Compound; Case; Theory; Remark; Surface reaction energy ΔE, each adsorbate in its own cell [eV]
NH* → H* + N* on NH-precovered Mo(110) (12.5 NH/nm²); cell cross-section 1.12 nm^2; RPBE//rev-vdW-DF2; "not checked against measurements; the layer rearranges into a higher form than its reference, and a lower one may exist"; -0.06
reaction Al(Me-amd)(CH3)* → Al(Me-amd)* + CH3* on Ru(0001); Me-amd: N,N'-dimethylacetamidinate; RPBE//rev-vdW-DF2; this method puts whole depositions too far uphill; 0.50